Simulation summary

The (11-20) surface of Na4AgCl5 in R-3m (7.9 Å film) was studied in r²SCAN, where its ionization potential equals 5.61 eV.
The (100) facet of ordered In0.2Al0.8Sb in I-4 (slab thickness = 14.8 Å) was studied in PBEsol, where its surface energy equals 0.85 J/m².
Within HSE06, the (001) facet of Ti6CN2 in P42/mnm (slab thickness = 4.6 Å) is found to have a work function of 3.17 eV.
Within r²SCAN, the (110) facet of MnRhNiAl in F-43m (slab thickness = 8.3 Å) is found to have a work function of 4.66 eV.
Within PBEsol, a Fe-for-Ga substitution (FeGa) (site 8 of 8) in ordered GaAs0.75Sb0.25 in P1 (1 in every 16 substituted) (remark: doubtful: the moment doesn't fit the electron count, so bands are partly filled on this k-mesh) is found to have a net spin moment of the cell of 3.143 μB and a largest spin moment on one atom of 2.706 μB.
SrMoWS6 in C2 was studied in PBEsol, where its mean electron mass equals 0.41 electron masses.
The (100) facet of HfTiZnGa in I-4m2 (slab thickness = 4.1 Å) was studied in r²SCAN, where its mean distance to the nearest neighbour equals 2.704 Å, its distance between the film's outermost nuclei equals 2.167 Å and its shortest distance between two atoms equals 2.670 Å.
Within r²SCAN, CoPdPt3Ni4 in Fmm2 is found to have a density of states within about 0.4 eV of the Fermi level of 0.985 states/eV per atom, a spin polarisation near the Fermi level of -60.81 %, a largest spin moment on one atom of 2.175 μB and an energy of mixing from CoPt4Ni4 and CoPd4Ni4 in the I4/mmm structure of -5.020 meV/atom.
The (100) facet of YbAu3 in Pmmn (slab thickness = 7.4 Å) was studied in PBEsol, where its computed band gap equals 0.00 eV.
Within PBEsol, Sc substituting for Ti (site 2 of 2) in Ca3LaTi4O12 in Pm (1 in 8) is found to have a density of states within about 0.4 eV of the Fermi level of 0.148 states/eV per atom.
Within PET-OMat-S (machine-learned potential), Ti6Fe3CoZn2 in I4mm is found to have a shear modulus (Hill average) of 61.25 GPa, a Young's modulus (Hill average) of 160.4 GPa, a highest zone-centre vibration of the computed cell of 318.0 cm⁻¹, a Poisson's ratio (Hill average) of 0.310, a longitudinal speed of sound in a polycrystal of 5.869 km/s and a transverse speed of sound in a polycrystal of 3.082 km/s.
The (001) facet of Pt3Sn4 in C2/m (slab thickness = 10.8 Å) was studied in HISS (remark: doubtful: it includes the strain energy of another functional's geometry), where its surface energy equals 0.96 J/m².